BeBrCl [Cmmm] / r²SCAN / high-frequency dielectric constant ε∞: 2.90
P2S [Imm2], temperature: 300 / Boltzmann equation in PET-MAD, on a structure that the potential relaxed and DFT didn't / average lattice thermal conductivity at 300 K from the Boltzmann transport equation with a machine-learned potential: 6.31 W/mK / lattice thermal conductivity (LTC) along the highest-LTC direction, MLFF-based BTE, 300 K: 9.98 W/mK / smallest principal value of the MLIP-based BTE lattice thermal conductivity tensor at 300 K: 3.59 W/mK / lattice thermal conductivity anisotropy ratio κ_max/κ_min at 300 K (BTE, machine-learned potential): 2.78 / average isotopically pure lattice thermal conductivity at 300 K (BTE, machine-learning potential): 6.33 W/mK / mean ratio of phonon linewidth to phonon frequency at 300 K from the Boltzmann equation with MLIP force constants: 1.1 %
Pb3Se2Br2 [R-3m] / optB86b-vdW / formation energy: -0.70 eV per atom
GaRbF4 [Cmcm] / r2SCAN+rVV10 / volume per atom: 15.5 Å3/atom